crystal & space group & system & functional & remark & result \\
\hline
isolated neutral B–Pb diatomic system & - & lowest electronic state found, relative to the separate atoms & scalar-relativistic MP2 & not checked against measurements & interaction energy at a separation of 0.7 Å 235.3 eV \\
a Si dangling bond (backed by two N and one O) with added NH2 near the interface of Si4O5N2 on Si(001) & - & 1.9 Å into the amorphous Si4O5N2 from interface 1 & r2SCAN & one site in one model; this method missed its lab check & N-H bond length, charge state 0 1.008 angstrom; harmonic N–H stretching wavenumber in charge state 0 3610 cm^-1; anharmonic ν̃(N–H) stretch, charge state 0 3470 cm^-1; harmonic N–deuterium stretch wavenumber, q = 0 2638 cm^-1; anharmonic N-D stretch wavenumber at charge state 0 2563 cm^-1 \\
aqueous conversion of [Cu(C2H4N4)(H2O)5]²⁺ (octahedral, doublet, ligand bound by 1 ring N, protonated at ring N) to [Cu(C2H4N4)(H2O)4]²⁺ (square pyramidal, doublet, ligand bound by 1 ring N, protonated at ring N) & - & balanced by liquid water; ligand, in any protonation state: 3-amino-1,2,4-triazole & PBE0-D3(BJ)/SMD//B3LYP-D4 with no outer waters & not checked against measurements & ΔG⦵ at 25 °C 4.2 kJ/mol \\
gaseous WO2(OH) & - & name: hydroxodioxotungsten & binary-encounter-Bethe (BEB) theory on Hartree-Fock orbitals with an ωB97M-V threshold & not checked against measurements; Hartree-Fock's electronic state may differ from DFT's & total cross section for ionization by electron impact at 10 eV 0.0125 Å²; total cross section for ionization by electron impact at 12 eV 0.138 Å²; total cross section for ionization by electron impact at 15 eV 0.537 Å²; total cross section for ionization by electron impact at 20 eV 2.07 Å²; total cross section for ionization by electron impact at 30 eV 4.63 Å²; total cross section for ionization by electron impact at 50 eV 7.03 Å² \\
clean (0001) surface of ruthenium & - & Mo atom (in Cl2Mo; bonded to 2 Cl, and to 4 Ru of the surface) of the adsorbed product of the step MoCl3* → MoCl2* + Cl* (earlier: MoCl5 dissociates at its bond to Cl, then the fragment gives Cl to the face), coverage 0.99 per nm² & RPBE ΔSCF on r2SCAN+rVV10 geometries & its lab check passed, but had no case like this; its calibration, in a metal, may not carry over; the product may have lower forms; less sure for a transition metal in a compound & Mo 3d5/2 core-level binding energy (CLBE, Fermi-level reference, aligned to one measured peak) 228.03 eV \\
methyl-terminated OSG (SiCOH) with Me/Si ≈ 0.67 (Si$_{27}$C$_{18}$O$_{45}$H$_{54}$ cell) & - & reaction Si-O + HCl → Si-Cl + H-O of one molecule with one Si-O bond, at one 1.65 Å bond picked for a low transition state, with the attacked Si bonded to 3 O and 1 C, and the leaving O to 2 Si at an angle of 127° to the bond & PBE0-D3(BJ) on r2SCAN+rVV10 geometries & not checked against measurements; the glass is a bond-switching model & pre-reactive complex energy relative to the separated reactants (free molecule and empty glass) -0.21 eV \\
Rh/1H-TaS$_{2}$ free-standing monolayer with one S2 double vacancy, both S atoms of a column removed (one Rh atom) & - & - & RPBE on rev-vdW-DF2 geometries & the same calculation in r2SCAN+rVV10 missed its lab check & binding energy at the most stable site, relative to the free atom (positive = bound) 5.72 eV; E$_{TS}$ − E$_{free}$ atom for penetration through the sheet -3.95 eV; energy at the most stable site relative to an adatom on the pristine sheet -2.22 eV; E$_{TS}$ for penetration vs. adatom on the pristine sheet -0.45 eV \\
the aqueous equilibrium [Ru(H2O)6]³⁺ + C2H2N3⁻ ⇌ [Ru(C2H3N3)(OH)(H2O)4]²⁺ + H2O & - & ligand, in any protonation state: 1,2,3-triazole & LC-ωPBE-D3(BJ)/SMD//B3LYP-D4 with no outer waters & the same calculation in ωB97M-V/SMD missed its lab check; the method's mean absolute error on like measurements is 8.8 log units & log10 of the association constant at 25 °C 29.7 \\
α-AlF$_{3}$ (11$\bar{2}$0) & - & reaction AlCl* + F* + HCl(g) → AlCl2* + HF(g) at a top Al atom (originally bonded to 5 F), 1.39 nm² cell & ωB97M-V//r2SCAN+rVV10 & not checked against measurements; a state may be metastable & energy of reaction for ligand uptake 0.76 eV \\
monoclinic HfO$_{2}$ & #14 & phosphorus replacing oxygen ($\mathrm{P_{O}}$), on the O site with 3 Hf neighbours at a mean 2.08 Å, net spin 0 μB at charge +1 and 1 μB at charge 0 & HSE06 & it has rearranged away from the named sites; one charge is never the lowest (negative U) & ΔQ (+1/0) 5.22 amu^½ Å; largest shift in atomic position between the relaxed +1 and 0 charge states 0.56 angstrom \\
amorphous form of InGaZnO$_{4}$ & - & O atom (bonded to 1 In, 2 Ga and 1 Zn; 3.75 Å from the defect) at interstitial H (charge -1; as a hydroxyl; nearest metals Ga at 2.3 Å, Ga at 2.4 Å, Zn at 2.4 Å, In at 2.6 Å and Zn at 2.7 Å) & LAK on r2SCAN geometries & such values missed their lab check; a learned potential made the glass; it may ionize in a larger cell; metals trap two of the electrons, and in HSE06 such forms are almost never as stable as charge +1; includes a lasting rearrangement of the glass & C_Q(¹⁷O) 3.69 MHz \\
CH$_{2}$CCHCCH on a NiSi(010) surface terminated by both Ni and Si atoms (indexed with b < a < c) & - & - & rev-vdW-DF2 & this method missed its lab check & binding energy to the surface (negative if bound) -4.48 eV; formation energy relative to CH$_{4}$(g) and H$_{2}$(g) 4.88 eV \\
gaseous InCl3 & - & - & HSE06-D3(BJ)//r2SCAN+rVV10 & only r2SCAN+rVV10 has a lab check's verdict & dimerisation energy per dimer formed, with bound dimers negative -1.30 eV \\
α-cristobalite SiO2(101) with 4.9 NH2 per nm² & - & RuO4 adsorbed, 1.63 nm² cell & r2SCAN+rVV10 & not checked against measurements; the slab has a lower form; the surface is metastable, as it has a lower form & molecular adsorption energy, E(surface + molecule) − E(surface) − E(molecule) -0.50 eV \\
R3m-phase InGaZnO$_{4}$ doped on the In site at Si/(Si + In) = 11.1 at.% (1.4×10²¹ Si atoms/cm³) & - & crystal with Ga and Zn in separate layers, periodic array of neutral dopants, at the undoped r2SCAN lattice, no spin-orbit coupling & r2SCAN & the same calculation in HSE06 missed its lab check & Fermi energy measured from the top of the valence band 2.942 eV; doping-induced increase in optical bandgap 1.206 eV; optical effective mass of electrons m*$_{opt}$ 0.476 m0; bare plasma energy 1.99 eV \\
an antiparallel bilayer of PtS2 with its upper layer shifted 5/12 of the cell's long diagonal from AbC CbA stacking & - & at +4% biaxial strain, sites lettered from the bottom, anions in capitals, AbC AcB is at 1/3 & r2SCAN+rVV10 & not checked against measurements & relative energy ΔE (reference: AbC AcB stacking) 15.70 meV per unit cell; interlayer spacing d (between the facing atomic planes) 2.879 angstrom; electrostatic potential offset between vacuum plateaus (top minus bottom) 66.1 mV \\
amorphous In-Ga-Zn oxide (In:Ga:Zn = 5:1:3) & - & random atom, defect-free & r2SCAN ΔSCF & not checked against measurements; a learned potential made the glass & Zn 2p core-level shift (CLS) averaged over 8 sites and referenced to the mean Zn binding energy in the defect-free film -0.07 eV; lowest of 8 site-resolved zinc 2p binding-energy shifts, with the zinc mean in the defect-free film taken as zero -0.39 eV; Zn 2p chemical shift with respect to the average Zn 2p binding energy in the defect-free film, highest of 8 sites 0.57 eV; 1-sigma scatter of the zinc 2p core-electron binding energy shift (ΔCEBE) across 8 sites 0.30 eV \\
O vacancy decorated with 2 Cl near the interface of amorphous SiO$_{2}$ on amorphous InGaZnO$_{4}$ (model no. 2) & - & 1.2 Å into the amorphous InGaZnO4 from interface 1 & HISS & one site in one model; a metastable level in HSE06; includes a wider rearrangement of the stack; the same calculation in HSE06 missed its lab check & E$_{t}$ − E$_{v}$ (+2/+1), a-InGaZnO$_{4}$ 2.28 eV; E$_{t}$ − E$_{v}$ (+1/0), a-InGaZnO$_{4}$ 1.01 eV \\
gaseous Si(nPr)F3 & - & name: trifluoro(propyl)silane & r2SCAN-D4//ωB97X-D3(BJ) & not checked against measurements & first vertical ionization energy 11.21 eV; IP_ad 10.22 eV \\
gas-phase reaction P(NiPr2)3 → P(NiPr2)2 + NiPr2 & - & - & r2SCAN-D4//PBE0-D3(BJ) & not checked against measurements & DH_298 (bond dissociation enthalpy) 203.3 kJ/mol \\
a 3-layer stack of α-In2Se3 (fourfold side down) in AbBcA BaAcB AbBcA stacking & - & sites lettered from the bottom, anions in capitals & r2SCAN+rVV10 & not checked against measurements; rough, as the gap is nearly or fully closed & E$_{b}$ per interface 16.60 meV/Å²; electrostatic potential offset between vacuum plateaus (top minus bottom) -2968.0 mV; out-of-plane 2D polarisation (positive upwards) -26.279 pC/m \\
Ge(001)-(2×1):H (H-capped apart from the reacting sites, first atom dimer-bonded to one P) & - & reaction Cl* + H* → HCl(g) (recombinative desorption) at neighbouring atoms of two dimers in one row (Ge-Cl and Ge-H), no H on P, 2.56 nm² cell & rev-vdW-DF2//r2SCAN+rVV10 & not checked against measurements & overall reaction energy, products separated 1.82 eV; reaction energy, final state = products on the surface before desorption 1.51 eV; E$_{des}$ of the gaseous product 0.31 eV \\
InP & #216 & As substituting for In at the (111) coherent twin boundary, a rotation twin, charge 0, relative to its site in the bulk & HSE06 on r2SCAN geometries (VASP) & not checked against measurements & site energy at 1.3 Å from the fault center toward the anion face (hexagonal stacking) -0.017 eV; E$_{seg}$ (cubic stacking, 2.1 Å from the fault midplane toward the cation face) -0.050 eV \\
gaseous BCl(dmp) & - & name: chloro(3-dimethylaminopropyl)boron & ωB97M-V//ωB97X-D3(BJ) & not checked against measurements & IP_ad 4.46 eV \\
amorphous In-Zn-O with In:Zn = 1:1 & - & O atom (neighbours In at 2.05 Å (which has 5 O), In at 2.09 Å (5 O), In at 2.17 Å (6 O); 2.53 Å from the defect) at an O vacancy holding one H (charge +1; as H on metal; the missing O was bonded to 4 In; nearest metals In at 2.1 Å, In at 2.2 Å, In at 2.2 Å, In at 2.4 Å and Zn at 3.5 Å) & r2SCAN & such values missed their lab check; a learned potential made the glass & C_Q(¹⁷O) -3.52 MHz; asymmetry parameter η of the electric field gradient tensor 0.54 \\
Ni$_{2}$Al$_{3}$ & #164 & random vacancies on the Ni sublattice, 3.0 per 100 lattice sites, or 8% of the Ni sites & PBEsol & - & shortest Ni–Ni distance 2.65 angstrom; shortest Ni–Al distance 2.38 angstrom; shortest Al–Al distance 2.69 angstrom \\
bare anatase TiO2(101) & - & recoil ejection of O from the surface, kick along the outward normal to the O atom, which has 3 O-Ti bonds to the surface and lies 0.64 Å below the highest atom, 1.16 nm² cell at 0 K & HSE06 on r2SCAN geometries & not checked against measurements & vertical dissociation energy for removing a neutral oxygen atom at fixed geometry 8.51 eV \\
argutite (GeO$_{2}$) & - & titanium replacing germanium ($\mathrm{Ti_{Ge}}$), in its lowest form at each charge & DD-r2SCAN & not checked against measurements & relaxation volume at charge -1, Fermi level at the top of the valence band 6.2 Å^3; relaxation volume ΔV$_{rel}$ of the -1 charge state, Fermi energy at the conduction band edge -2.1 Å^3 \\
hydrogenated amorphous silicon nitride (SiN:H) with 20% H (modelled as Si44N62H26) & - & one NH3 molecule, at one cell's bottleneck, in a ring of 6 Si and 6 N atoms, centred 0.63 Å from the nearest atom of the undisturbed glass, closest contact H to N 1.76 Å & rev-vdW-DF2 on r2SCAN+rVV10 geometries & not checked against measurements; the glass is a bond-switching model; for the intact gas, which may also react with the glass & gas permeation barrier, taken as the maximum insertion energy along the easiest path through the glass with respect to the free gas 1.68 eV; energy barrier for diffusion along the easiest path through the glass (highest point minus lowest-energy site) 2.49 eV \\
the reaction Al(CH3)* → Al* + CH3* on Ni(111) & - & - & harmonic transition-state theory on optB88-vdW//rev-vdW-DF2 & the same calculation in rev-vdW-DF2 missed its lab check on barriers & log10(k$_{1}$/s⁻¹), forward step, T = 200 °C -1.2; log10(k$_{1}$/s⁻¹), forward step, T = 300 °C 1.1; log10(k$_{1}$/s⁻¹), forward step, T = 400 °C 2.7; lg(k$_{rev}$/s⁻¹) at 300 °C, site-normalised, unit coverages 8.0 \\
zinc-blende ZnS(110), with one H2S for each top Zn, a third of them split into SH and H & - & O atom (in ClMoO2; bonded to Mo; accepting an H bond from S; one of 2 alike) of the adsorbed product of the step S-H* + MoO2Cl2 → S-MoO2Cl* + HCl, coverage 0.82 per nm² & HSE06 ΔSCF on r2SCAN+rVV10 geometries & its lab check passed, but had no case like this; the surface is metastable, as it has a lower form; the product may have lower forms; less sure, as electrons probably drifted into a level that the hole pulls down & O 1s binding energy (referenced to the vacuum level of the adsorbate-free surface, calibrated to one measured line) 535.60 eV \\
interstitial B atom beneath the Pt(111) surface & - & 2.1 B atoms/nm², most stable site up to 2.15 Å deep & r2SCAN+rVV10 on rescaled rev-vdW-DF2 geometries & the same calculation in rev-vdW-DF2 missed its lab check on pure metals & energy of absorption per B atom from BH$_{3}$ gas with release of 3/2 H$_{2}$ gas (negative if exothermic) -2.11 eV; ΔE vs. B(ads) -0.42 eV \\